Q: What does rev-vdW-DF2 give for intermetallic TiMo5CuAg (Pmm2, orthorhombic)?
A: The density of states N(E) averaged over approximately E_F ± 0.2 eV is 1.087 states/eV per atom.